Simulation summary

uncoated AlN(101̄0) substrate, ordered monolayer of the thiol C2H6S (R-SH → RS* + H*, R = ethyl, H* on a surface anion), molecules packed at 3.24 per nm², 1 to a cell
functional: BEEF-vdW on rev-vdW-DF2 geometries
remark: not checked against measurements
average reaction energy per adsorbate (uncoated surface and gas as reference, negative = favourable): -2.89 eV

reaction AlH3(N(CH3)3)* → AlH3* + N(CH3)3* on Al/Ni-terminated NiAl(110) precovered with 1.2 iPr-amd per nm², 1.64 nm² cell, iPr-amd: N,N'-diisopropylacetamidinate
functional: RPBE//rev-vdW-DF2
remark: only an estimate, as no saddle converged
E_a from the adsorbed reactant: 0.60 eV
TS energy vs. gas-phase reactant: 0.30 eV

missing sulfur atom with 2 added fluorine atoms near the monolayer-MoS₂/amorphous-Al₂O₃ interface, at a depth of 1.5 Å in single-layer MoS₂ from interface 1
functional: HSE06+D3(BJ)
remark: one site in one model; includes a wider rearrangement of the stack; an unsure charge correction; its depth differs with its charge; not checked against measurements
binding energy (positive if bound) relative to 2 separate atoms of interstitial F 1.8 Å into the amorphous Al2O3 (Fermi level at the CBM of monolayer MoS2): -0.79 eV

Si₀.₅Ge₀.₅(100)(2×1) with two Cl per dimer (one on each atom), etch step (*Ge)(*Si)SiCl2 + HCl(g) → (*Ge)SiCl3 + *SiH (HCl breaking the Si-Si back bond; once the site has reacted with 1 HCl), cell area 1.22 nm²
functional: r2SCAN+rVV10
remark: includes the strain of a crowded layer; its k-points omit Γ, so the gap may be too wide; one random arrangement of the alloy
calculated E_g of the thin slab before reaction, surface states included: 1.53 eV

excess Co atom in non-crystalline AlN, charge state q = +3, electron chemical potential at midgap, average over the cells' most stable sites
functional: DD-PBE0 on r2SCAN geometries
remark: not checked against measurements; a learned potential made the glass; charge or spin leaves the guest in some cells
solution energy (atomic Co reference): -0.31 eV

β-phase Si₃N₄ (0001) surface with areal densities of 6.0 NH₂/nm² and 6.0 NH/nm², band of the free N-H stretch of hydrogen-bonded NH2 bonded to Si (the higher in wavenumber of 2 such; one mode per cell) at the reacting site after the step N-HfCl(NH2)2* + NH3 → N-Hf(NH2)3* + HCl (earlier: HfCl4 binds at N-H and loses Cl as HCl, then NH3 replaces the grafted group's Cl with NH2, releasing HCl (twice)), 1.5 nm² surface cell
functional: r2SCAN+rVV10
remark: such values missed their lab check in r2SCAN+rVV10; the product may have lower forms
harmonic wavenumber: 3559 cm⁻¹
harmonic frequency ω of the deuterated analog (D for H): 2610 cm⁻¹

amorphous Ga2O3, H atom (neighbours Ga at 1.54 Å (which has 3 O), Ga at 1.93 Å (4 O); nearest O at 2.38 and 2.50 Å) at an O vacancy with one H 2.9 Å away (charge 0; as H on metal; the missing O was bonded to 3 Ga; the metals nearest to the vacant site are Ga at 1.4 Å, Ga at 1.8 Å, Ga at 2.6 Å, Ga at 3.4 Å and Ga at 3.5 Å)
functional: LAK on r2SCAN geometries
remark: a learned potential made the glass; this form is never the stable one in HSE06
s-orbital spin population in the atom's PAW sphere: 0.001 electrons

formation of cyclo[C(CHC)CHCHCHCH]* and H* from cyclo[C(CHCH)CHCHCHCH]* on the RuAl(110) facet with Al/Ru termination
functional: rev-vdW-DF2
stretched C-H bond length in the TS geometry (bond breaking): 1.44 Å
absolute value of the transition-state imaginary frequency, frozen slab: 725 cm⁻¹
net Bader charge of the adsorbate at the transition state: -1.33 e
ZPE correction to the forward barrier: -0.15 eV

Aurivillius-phase strontium bismuth tantalate [Cmc2₁], Ir_Sr center
functional: r2SCAN meta-GGA
minimum Ir–O interatomic distance in charge state -1: 2.05 Å
Ir off-site displacement, q = -1: 1.11 Å

transition state in the aqueous oxidation of the Si-Si bond of SiH2(SiH3)-SiH3 (a cluster model of silicon) by H2O2 with HCl, 3 further explicit waters, etchant at 1 mol/L, its parts already together, one-step oxidation; at this point: 2 Si-O bonds form, Si-Si breaks, O-O breaks and 2 H transfers
functional: B3LYP-D4/C-PCM
Si–Si(leaving group) distance: 2.413 Å
magnitude of the imaginary wavenumber: 457 cm⁻¹
length of the partially formed Si-O bond: 2.669 Å
angle between the forming bond and the leaving-group bond: 44 °

gas-phase reaction SiHCl(OCH₃)₂ + CH₃OH → SiH(OCH₃)₃ + HCl
functional: PW6B95-D3(BJ)//ωB97X-D3(BJ)
ΔH_rxn at 298 K: -6.4 kJ/mol

baddeleyite-type hafnia, vanadium atom occupying a hafnium lattice site, q = -2, S = 3/2, approximately C1 symmetry
functional: r2SCAN on HSE06 geometries
spin population summed over all Hf atoms: 0.09 electrons
spin population summed over all O atoms: 0.27 electrons
spin population summed over all V atoms: 2.64 electrons

SiH₃CH₃* → CH₃* + SiH₃* over CoSi(100) terminated by Co and Si, cyclopentadienyl precoverage 1.9 nm⁻², supercell area of 1.56 nm²
functional: r2SCAN+rVV10//rev-vdW-DF2
remark: not checked against measurements; it may split as it lands; the slab's lower magnetic state isn't used
energy of reaction with all species adsorbed separately: -0.19 eV

reaction Al(N(CH3)2)(Me-amd)* → Al(Me-amd)* + N(CH3)2* on Al/Cu-terminated θ-CuAl2(101), Me-amd: N,N'-dimethylacetamidinate
functional: RPBE//rev-vdW-DF2
E_a from the adsorbed reactant: 0.72 eV

monoclinic ZrO2 [P21/c], Ga on Zr's site next to N on O's site, charge +1, spin 1/2, on the O site with 3 Zr at a mean 2.09 Å, about C1 symmetry, nucleus: Zr with 7 O at 2.01 to 2.38 Å and 1 N at 2.95 Å, 2.95 Å from the atom with the most spin
functional: r2SCAN on HSE06 geometries
remark: this charge is never the stable one; the isotropic part lacks core polarization; in a test radical the isotropic part was over 25% off the all-electron value
⁹¹Zr anisotropic hyperfine coupling constant b (A∥ = a + 2b): -1.82 MHz

aqueous cleavage of the Zn-O bond of Zn(OH)(H2O)2-OIn(OH)2(H2O) (a cluster model of an oxide of In, Ga, Zn or Sn, such as IGZO or ITO) by acid hydrolysis with H3O⁺, 1 M etchant, +3 explicit H2O, hydrolytic cleavage
functional: ωB97M-V/SMD//B3LYP-D4
remark: this method missed its lab check; the change with temperature is unreliable; the metal has fewer neighbors than in many solids, so may react far more easily than its film; the metal may hold too few waters; ωB97M-V's barriers on metals are below measured ones; forms with a further bridge, which can be much lower, were left out
overall free-energy barrier ΔG‡ (80 °C, largest climb from the reactants or any earlier minimum): 28.8 kJ/mol
common logarithm of the transition-state theory (TST) rate per bond per second in 1 molar etchant at 80 °C: 8.6
overall free-energy barrier ΔG‡ (160 °C, largest climb from the reactants or any earlier minimum): 30.2 kJ/mol
common logarithm of the transition-state theory (TST) rate per bond per second in 1 molar etchant at 160 °C: 9.3

LaF₃ (0001) surface, ligand transfer F* + Ga(NMe2)3 → NMe2* + GaF(NMe2)2, which hands NMe2 to a top La atom (originally bonded to 9 F), 1.33 nm² supercell
functional: transition-state theory on HSE06-D3(BJ)//r2SCAN+rVV10
remark: r2SCAN+rVV10 missed its lab check on barriers; a higher saddle may lie on the way; a lower path may exist; the products lie above the transition state
log10 of the rate coefficient in s⁻¹ for crossing the activation barrier from the adsorbed state, 150 °C: -6.5
log10 of the rate coefficient in s⁻¹ for crossing the activation barrier from the adsorbed state, 250 °C: -2.7
log10 of the rate coefficient in s⁻¹ for crossing the activation barrier from the adsorbed state, 350 °C: -0.2

gas-phase oxidative addition Mo(CH2CHCH2)Cp(CO) + CH4 → MoH(CH2CHCH2)(CH3)Cp(CO)
functional: r2SCAN-D4//ωB97X-D3(BJ)
remark: the same calculation in ωB97M-V missed its lab check on activation energies
enthalpy of the singlet transition state relative to the separated reactants at 298 K: 25.0 kJ/mol

rhombohedral perovskite LAO, (Mg_Al + V_Al) complex, charge -2, atom: Mg with 5 O at 1.94 to 1.99 Å, part of the defect
functional: HSE06 ΔSCF on r2SCAN geometries
remark: such values missed their lab check, which had only other elements; the frozen core may make Mg's shifts 10 to 20% too large
ΔE_B(Mg 2p) relative to Mg_Al (q = -1): 0.60 eV

Ir(111) (clean surface), ordered monolayer of the phosphonic acid C10H6F17O3P (R-PO(OH)2 → RPO3H* + ½ H2, R = 1H,1H,2H,2H-perfluorodecyl), molecules packed at 2.62 per nm², 1 to a cell
functional: rev-vdW-DF2
remark: not checked against measurements; a thicker slab probably binds a little more strongly
average reaction energy per adsorbate (uncoated surface and gas as reference, negative = favourable): -1.65 eV
monolayer formation energy per unit area from the uncoated surface and the gas (negative if favourable): -4.3 eV/nm²

Si₃N₄/GaN system (polar GaN orientations), Ga atom (bonded to 4 N at 1.87 to 1.99 Å; 3.0 Å from the defect's centre; 1.4 Å into the GaN from the interface at the N face (000-1) of GaN) at a Si dangling bond (backed by three N) (charge 0; spin moment 1 μB; 1.0 Å into the amorphous Si3N4 from the interface at the N face (000-1) of GaN) in a stack
functional: PBEsol ΔSCF on HSE06 geometries
remark: atoms' shifts narrowly missed their lab check; one small model of the interface
Ga 2p chemical shift due to initial-state effects, relative to the same atom in the defect-free system: 0.02 eV
final-state (screening) contribution to the Ga 2p binding energy shift relative to the same atom in the defect-free structure: -0.04 eV

a 4-atom Sb cluster on Si(100)-(2×1), with one H on each dimer atom, lowest form found, unreacted with the surface
functional: HSE06+D3(BJ)//r2SCAN+rVV10
remark: the same calculation in r2SCAN+rVV10 missed its lab check; a much lower form may have been missed; the flat form isn't level
per-atom atomisation energy of the adsorbed cluster into gas-phase atoms, leaving the clean slab: 2.48 eV

the reaction TaBr5* → TaBr4* + Br* on Al-terminated Al3Ta(110) precovered with 3.6 CH3CH(CH2)CH3 per nm², 1.4 nm² cell
functional: harmonic transition-state theory on optB88-vdW//rev-vdW-DF2
remark: the same calculation in rev-vdW-DF2 missed its lab check on clean surfaces' barriers; the layer rearranges into a higher form than its reference, and a lower one may exist; may be too fast, as any rise to the separated fragments isn't counted
log10 of the forward rate constant in s⁻¹ at 200 °C: 7.8
log10 of the forward rate constant in s⁻¹ at 300 °C: 8.7
log10 of the forward rate constant in s⁻¹ at 400 °C: 9.3

α-cristobalite SiO2(101) with 4.9 single silanols per nm², band of the C-N stretch of N bonded to C and Mo (mixed with the rock of CH3 bonded to C; skeletal bend at C bonded to three C and N; the lower in wavenumber of 2 such; one mode per cell) at the reacting site after the step O-H* + Mo(NtBu)2(NMe2)2 → O-Mo(NtBu)2(NMe2)* + HNMe2, 1.6 nm² cell
functional: rev-vdW-DF2
remark: not checked against measurements; the product may have lower forms
infrared intensity I_⊥ (per cell, field perpendicular to the surface plane): 0.6 km/mol